a-SiO2 slab with 4.1 surface OH per nm², reaction O-[C5H13O2Si]* + MoF6 → O-MoF5* + [C5H13O2Si]F at a full inhibitor layer of trimethoxy(propyl)silane (bound by Si(nPr)(OMe)3 + H* → SiC5H13O2* + CH4O; 2.8 per nm²), in-plane cell area 1.45 nm², pressure of the gas 10 Pa; transition-state theory on optB88-vdW//r2SCAN+rVV10 (remark: not checked against measurements; an unconfirmed saddle; one patch of a glass that a learned potential made; the slab has a lower form; with estimated vibrations); log₁₀ of the net reaction rate per surface site (s⁻¹) at 250 °C, side reactions ignored: -10.2; log₁₀ of the net reaction rate per surface site (s⁻¹) at 400 °C, side reactions ignored: -7.8; log₁₀ of the net reaction rate per surface site (s⁻¹) at 550 °C, side reactions ignored: -6.2
amorphous Si3N4 with 4.3 NH2 and 4.3 NH per nm², reaction [C11H19O2]* + HfCp(NMe2)3 → NMe2* + [C11H19O2]Hf(C5H5)(NMe2)2 (HfCp(NMe2)3 = (cyclopentadienyl)tris(dimethylamido)hafnium) at a full inhibitor layer of 2,2,6,6-tetramethyl-3,5-heptanedione (enol) (bound by Hthd + NH2* → C11H19O2* + NH3; 1.7 per nm²), 1.16 nm² cell, gas at 10 Pa; transition-state theory on ωB97M-V//r2SCAN+rVV10 (remark: not checked against measurements; from a constrained structure, not a true saddle; its edge-sharing tetrahedra may be unusually reactive; one patch of a glass that a learned potential made; the final products' energy is unknown; the slab has a lower form; with estimated vibrations); log₁₀ of the net reaction rate per surface site (s⁻¹) at 150 °C, side reactions ignored: -83.8; log₁₀ of the net reaction rate per surface site (s⁻¹) at 250 °C, side reactions ignored: -68.6; log₁₀ of the net reaction rate per surface site (s⁻¹) at 350 °C, side reactions ignored: -58.3
a-HfO2 slab with 6.7 surface OH per nm², reaction C5H13O3Si* + H* → C5H14O3Si at a full inhibitor layer of trimethoxy(propyl)silane (bound by Si(nPr)(OMe)3 + H* → SiC5H13O2* + CH4O; 2.5 per nm²), 1.19 nm² supercell; transition-state theory on ωB97M-V//r2SCAN+rVV10 (remark: r2SCAN+rVV10 missed its lab check on layers' densities and losses; a higher saddle may lie on the way; one patch of a glass that a learned potential made; the loss may only thin the layer); log₁₀ of the net reaction rate per surface site (s⁻¹) at 150 °C, side reactions ignored: -5.2; log₁₀ of the net reaction rate per surface site (s⁻¹) at 250 °C, side reactions ignored: 0.0; log₁₀ of the net reaction rate per surface site (s⁻¹) at 350 °C, side reactions ignored: 3.4; log₁₀ of the net reaction rate per surface site (s⁻¹) at 450 °C, side reactions ignored: 5.6
bare Ru(0001), reaction HfCl4 → HfCl3* + Cl* at a full inhibitor layer of hexafluoroacetylacetone (enol) (bound by Hhfac → C5HO2F6* + ½ H2; 2.5 per nm²), 1.57 nm² cell, gas at 10 Pa; transition-state theory on rev-vdW-DF2//r2SCAN+rVV10 (remark: not checked against measurements; from a constrained structure, not a true saddle; the inhibitors move aside, over an unknown barrier; the product can fall back, so it assumes a further step that takes 1 s; the top may be a constrained point on the way into the layer; with estimated vibrations); log₁₀ of the net reaction rate per surface site (s⁻¹) at 150 °C, side reactions ignored: -10.7; log₁₀ of the net reaction rate per surface site (s⁻¹) at 250 °C, side reactions ignored: -11.2; log₁₀ of the net reaction rate per surface site (s⁻¹) at 350 °C, side reactions ignored: -11.5
W (110), bare, reaction Mo(CO)6 → Mo(CO)5* + CO* at a full inhibitor layer of thiophene (bound by thiophene → C4H4S*; 2.7 per nm²), in-plane cell area 1.48 nm², pressure of the gas 10 Pa; transition-state theory on r2SCAN+rVV10 (remark: not checked against measurements; from a constrained structure, not a true saddle; other bonds change too; the top may be a constrained point on the way into the layer; with estimated vibrations); log₁₀ of the net reaction rate per surface site (s⁻¹) at 150 °C, side reactions ignored: -4.2; log₁₀ of the net reaction rate per surface site (s⁻¹) at 250 °C, side reactions ignored: -3.8; log₁₀ of the net reaction rate per surface site (s⁻¹) at 350 °C, side reactions ignored: -3.5
amorphous Al2O3 with 7.2 OH per nm², reaction [C6H6N]* + MoOCl4 → Cl* + [C6H6N]MoOCl3 at a full inhibitor layer of aniline (bound by aniline + OH* → C6H6N* + H2O; 4.5 per nm²), 1.11 nm² cell, gas at 10 Pa; transition-state theory on rev-vdW-DF2//r2SCAN+rVV10 (remark: not checked against measurements; a higher saddle may lie on the way; from a constrained structure, not a true saddle; in the adsorbed product the ligand only bridges to the surface; one patch of a glass that a learned potential made; the adsorbed precursor is ionized, so this holds only at about one per cell; the constraint may raise the top; the slab has a lower form; with estimated vibrations); log₁₀ of the net reaction rate per surface site (s⁻¹) at 250 °C, side reactions ignored: -30.2; log₁₀ of the net reaction rate per surface site (s⁻¹) at 400 °C, side reactions ignored: -23.6; log₁₀ of the net reaction rate per surface site (s⁻¹) at 550 °C, side reactions ignored: -19.4